## Ir(CH$_{2}$CHCH$_{2}$)* → Ir(CH$_{2}$CCH$_{2}$)* + H* on Ir(211)
harmonic transition-state theory on optB88-vdW//rev-vdW-DF2 results
remark: the same calculation in rev-vdW-DF2 missed its lab check on barriers
log10 of the forward rate constant in s⁻¹ at 200 °C: 5.9
log10 of the forward rate constant in s⁻¹ at 300 °C: 7.1
log10 of the forward rate constant in s⁻¹ at 400 °C: 8.0
log10 of the reverse rate constant in s⁻¹ at 300 °C, per site at unit coverages: 5.2

## Al(CH$_{3}$CH(CH$_{3}$)O)(C$_{2}$H$_{5}$)(ad) → Al(C$_{2}$H$_{5}$)(ad) + CH$_{3}$CH(CH$_{3}$)O(ad) on γ-TiAl(110) (Al termination)
harmonic transition-state theory on r2SCAN+rVV10//rev-vdW-DF2 results
remark: the same calculation in rev-vdW-DF2 missed its lab check on barriers; the slab's lower magnetic state isn't used
log10 of the forward rate constant in s⁻¹ at 200 °C: 5.8
log10 of the forward rate constant in s⁻¹ at 300 °C: 7.0
log10 of the forward rate constant in s⁻¹ at 400 °C: 7.8
log10 of the reverse rate constant in s⁻¹ at 300 °C, per site at unit coverages: 8.2

## formation of CH$_{3}$CC* and an adsorbed hydrogen atom from CH$_{3}$CCH* on silicon-terminated C49-type TiSi$_{2}$(021) (Miller indices for a < c < b)
harmonic transition-state theory on RPBE//rev-vdW-DF2 results
log10 of the forward rate constant in s⁻¹ at 200 °C: 7.9
log10 of the forward rate constant in s⁻¹ at 300 °C: 8.8
log10 of the forward rate constant in s⁻¹ at 400 °C: 9.5
log10 of the reverse rate constant in s⁻¹ at 300 °C, per site at unit coverages: 9.0
log10 of the reaction probability per incident gas molecule at 300 °C: 0.0

## dissociation step *BHOH → *BH + *OH on the (110) facet of Mo
harmonic transition-state theory on optB88-vdW//rev-vdW-DF2 results
remark: the same calculation in rev-vdW-DF2 missed its lab check on barriers
log10 of the forward rate constant in s⁻¹ at 200 °C: 3.3
log10 of the forward rate constant in s⁻¹ at 300 °C: 4.9
log10 of the forward rate constant in s⁻¹ at 400 °C: 6.1
log10 of the reverse rate constant in s⁻¹ at 300 °C, per site at unit coverages: 4.2

## bond scission in adsorbed AlH(N(CH$_{3}$)$_{3}$) yielding the adsorbates AlH and N(CH$_{3}$)$_{3}$ on the Ru(0001) facet
harmonic transition-state theory on r2SCAN+rVV10//rev-vdW-DF2 results
remark: the same calculation in rev-vdW-DF2 missed its lab check on barriers
log10 of the forward rate constant in s⁻¹ at 200 °C: -0.8
log10 of the forward rate constant in s⁻¹ at 300 °C: 1.7
log10 of the forward rate constant in s⁻¹ at 400 °C: 3.4
log10 of the reverse rate constant in s⁻¹ at 300 °C, per site at unit coverages: 5.8

## the reaction cyclo[CCCHCHCCHCHCH]* → CCHCHCHCCHCHC* on Rh(111)
harmonic transition-state theory on RPBE//rev-vdW-DF2 results
log10 of the forward rate constant in s⁻¹ at 200 °C: 2.7
log10 of the forward rate constant in s⁻¹ at 300 °C: 4.6
log10 of the forward rate constant in s⁻¹ at 400 °C: 5.9
log10 k$_{r}$ (s⁻¹) for the reverse reaction at 300 °C: -0.1

## C–F bond scission of adsorbed CF to C* and F* on Cu(111)
harmonic transition-state theory on RPBE//rev-vdW-DF2 results
log10 of the forward rate constant in s⁻¹ at 200 °C: -6.2
log10 of the forward rate constant in s⁻¹ at 300 °C: -2.8
log10 of the forward rate constant in s⁻¹ at 400 °C: -0.4
log10 of the reverse rate constant in s⁻¹ at 300 °C, per site at unit coverages: 4.7

## decomposition of adsorbed SiCl$_{3}$OC(CH$_{3}$)(CHC(CH$_{3}$)(O)) to adsorbed acetylacetonate and adsorbed SiCl$_{3}$ on the silicon-terminated (111) surface of NiSi$_{2}$, acac: acetylacetonate
harmonic transition-state theory on optB88-vdW//rev-vdW-DF2 results
remark: the same calculation in rev-vdW-DF2 missed its lab check on barriers; a lower, chelated state may have been missed; only an estimate, as no saddle converged
log10 of the forward rate constant in s⁻¹ at 200 °C: 0.5
log10 of the forward rate constant in s⁻¹ at 300 °C: 2.7
log10 of the forward rate constant in s⁻¹ at 400 °C: 4.2

## reaction cyclo[CH2CH2CHCHCH]* → CpH* + H* on Si-terminated tetragonal MoSi2(112)
harmonic transition-state theory on optB88-vdW//rev-vdW-DF2 results
remark: the same calculation in rev-vdW-DF2 missed its lab check on barriers; the surface itself rearranges
log10 of the forward rate constant in s⁻¹ at 200 °C: 5.3
log10 of the forward rate constant in s⁻¹ at 300 °C: 6.9
log10 of the forward rate constant in s⁻¹ at 400 °C: 8.0

## reaction Ti(CH3CH(CH3)O)2* → Ti(CH3CH(CH3)O)* + CH3CH(CH3)O* on Al-terminated Al3Ti(110)
harmonic transition-state theory on RPBE//rev-vdW-DF2 results
remark: the program warned about an electronic state
log10 of the forward rate constant in s⁻¹ at 200 °C: 2.2
log10 of the forward rate constant in s⁻¹ at 300 °C: 4.0
log10 of the forward rate constant in s⁻¹ at 400 °C: 5.4
log10 of the reverse rate constant in s⁻¹ at 300 °C, per site at unit coverages: 7.2

## Ta(CH$_{3}$O)* + H* → Ta* + CH$_{3}$OH* on an Al-terminated Al$_{3}$Ta(110) slab
harmonic transition-state theory on optB88-vdW//rev-vdW-DF2 results
remark: the same calculation in rev-vdW-DF2 missed its lab check on barriers; only an estimate, as no saddle converged
common logarithm of the rate constant of the forward reaction in s⁻¹ per site, at 200 °C and unit coverages: -8.9
common logarithm of the rate constant of the forward reaction in s⁻¹ per site, at 300 °C and unit coverages: -5.1
common logarithm of the rate constant of the forward reaction in s⁻¹ per site, at 400 °C and unit coverages: -2.5
log10 of the reverse rate constant in s⁻¹ at 300 °C, per site at unit coverages: 9.1

## reaction HF* → F* + H* on Al-terminated θ-CuAl2(001) precovered with 10.9 F per nm², supercell area of 1.46 nm²
harmonic transition-state theory on rev-vdW-DF2 results
remark: this method missed its lab check on clean surfaces' barriers; the surface itself rearranges; the layer rearranges into a lower form than its reference; the layer has a lower arrangement that the search missed; the barrier may be too high, as the path starts above the reactants' lowest state; counts from the reactant's rearranged layer; the top may be too high, as its layer is in a higher form than the reactant's; the search may have missed a lower arrangement of the layer; may include a further rebuilding of the surface; the saddle is mainly another motion than the bond's breaking
log10 of the forward rate constant in s⁻¹ at 200 °C: 4.4
log10 of the forward rate constant in s⁻¹ at 300 °C: 6.2
log10 of the forward rate constant in s⁻¹ at 400 °C: 7.5

## the reaction cyclo[CH(SiH3)CHCHCHCH]* → cyclo[CH(SiH2)CHCHCHCH]* + H* on Sc/Si-terminated ScSi(010) (axes c < a < b)
harmonic transition-state theory on RPBE//rev-vdW-DF2 results
remark: the program warned about an electronic state
log10 of the forward rate constant in s⁻¹ at 200 °C: 10.7
log10 of the forward rate constant in s⁻¹ at 300 °C: 11.2
log10 of the forward rate constant in s⁻¹ at 400 °C: 11.6
log10 of the reverse rate constant in s⁻¹ at 300 °C, per site at unit coverages: 8.9
log10 of the reaction probability per incident gas molecule at 300 °C: -0.1

## the reaction Al(C2H5)* → Al* + C2H5* on Al/Sc-terminated Al3Sc(111)
harmonic transition-state theory on optB88-vdW//rev-vdW-DF2 results
remark: the same calculation in rev-vdW-DF2 missed its lab check on barriers
log10 of the forward rate constant in s⁻¹ at 200 °C: 1.5
log10 of the forward rate constant in s⁻¹ at 300 °C: 3.5
log10 of the forward rate constant in s⁻¹ at 400 °C: 4.9
log10 of the reverse rate constant in s⁻¹ at 300 °C, per site at unit coverages: 6.5

## reaction TaCp(NH)(CO)* → TaCpN(CO)* + H* on N-terminated ε-TaN(10-11)
harmonic transition-state theory on RPBE//rev-vdW-DF2 results
log10 of the forward rate constant in s⁻¹ at 200 °C: 2.0
log10 of the forward rate constant in s⁻¹ at 300 °C: 4.0
log10 of the forward rate constant in s⁻¹ at 400 °C: 5.4
log10 of the reverse rate constant in s⁻¹ at 300 °C, per site at unit coverages: 0.1

## Mo(NH)Cl3*-to-Mo(HCl)NCl2* conversion on Mo/N-terminated beta-Mo2N(001)
harmonic transition-state theory on rev-vdW-DF2 results
remark: this method missed its lab check on barriers; the program warned about an electronic state; no saddle was found on the path
log10 of the forward rate constant in s⁻¹ at 200 °C: -8.0
log10 of the forward rate constant in s⁻¹ at 300 °C: -3.9
log10 of the forward rate constant in s⁻¹ at 400 °C: -1.1

## NH$_{2}$CH$_{2}$CH$_{2}$N(ads) → NHCH$_{2}$CH$_{2}$N(ads) + H(ads) on NiAl(110) with mixed Al/Ni termination
harmonic transition-state theory on rev-vdW-DF2 results
remark: this method missed its lab check on barriers
log10 of the forward rate constant in s⁻¹ at 200 °C: 4.0
log10 of the forward rate constant in s⁻¹ at 300 °C: 5.7
log10 of the forward rate constant in s⁻¹ at 400 °C: 6.8
log10 of the reverse rate constant in s⁻¹ at 300 °C, per site at unit coverages: 5.2

## the reaction CH3O* → CH3* + O* on Si-terminated Mo3Si(110)
harmonic transition-state theory on RPBE//rev-vdW-DF2 results
log10 of the forward rate constant in s⁻¹ at 200 °C: -4.3
log10 of the forward rate constant in s⁻¹ at 300 °C: -1.2
log10 of the forward rate constant in s⁻¹ at 400 °C: 1.0
log10 of the reverse rate constant in s⁻¹ at 300 °C, per site at unit coverages: -6.6

## TiF* dissociation to Ti* + F* at the N/Ti-terminated TiN(100) surface
harmonic transition-state theory on RPBE//rev-vdW-DF2 results
log10 of the forward rate constant in s⁻¹ at 200 °C: -2.9
log10 of the forward rate constant in s⁻¹ at 300 °C: -0.2
log10 of the forward rate constant in s⁻¹ at 400 °C: 1.6
log10 of the reverse rate constant in s⁻¹ at 300 °C, per site at unit coverages: 11.1

## reaction Ru(tmm)* → Ru(CH2C(CH)CH2)* + H* on Al-terminated RuAl(100), tmm: trimethylenemethane
harmonic transition-state theory on optB88-vdW//rev-vdW-DF2 results
remark: the same calculation in rev-vdW-DF2 missed its lab check on barriers; the barrier may be too low, as DFT didn't follow the whole path
log10 of the forward rate constant in s⁻¹ at 200 °C: -4.5
log10 of the forward rate constant in s⁻¹ at 300 °C: -1.5
log10 of the forward rate constant in s⁻¹ at 400 °C: 0.6
log10 of the reverse rate constant in s⁻¹ at 300 °C, per site at unit coverages: 2.8

## CH$_{3}$C* → CH$_{2}$C* + H* on W(110)
harmonic transition-state theory on rev-vdW-DF2 results
remark: this method missed its lab check on barriers
log10 of the forward rate constant in s⁻¹ at 200 °C: 7.0
log10 of the forward rate constant in s⁻¹ at 300 °C: 7.9
log10 of the forward rate constant in s⁻¹ at 400 °C: 8.5
log10 of the reverse rate constant in s⁻¹ at 300 °C, per site at unit coverages: 7.1

## the reaction B2* → 2 B* on Al/Ir-terminated IrAl(110)
harmonic transition-state theory on optB88-vdW//rev-vdW-DF2 results
remark: the same calculation in rev-vdW-DF2 missed its lab check on barriers
log10 of the forward rate constant in s⁻¹ at 200 °C: 1.6
log10 of the forward rate constant in s⁻¹ at 300 °C: 3.7
log10 of the forward rate constant in s⁻¹ at 400 °C: 5.1
log10 of the reverse rate constant in s⁻¹ at 300 °C, per site at unit coverages: -3.8